Simulation summary

## InGaZnO4 in a low-density amorphous state at 4.75 g/cm³, O atom (bonded to 2 In and 1 Zn; to 2 In, 1 Ga and 1 Zn without the defect; 2.52 Å from the defect) at an O vacancy (charge +2; the missing O was bonded to 2 In and 2 Zn; nearest metals Zn at 1.9 Å, Zn at 2.3 Å, In at 2.3 Å, In at 3.0 Å and Zn at 3.3 Å)
LAK on r2SCAN geometries results
remark: such values missed their lab check; a learned potential made the glass; the structure isn't a minimum in HSE06; includes a lasting rearrangement of the glass
nuclear quadrupole coupling constant C_Q of ¹⁷O: 5.99 MHz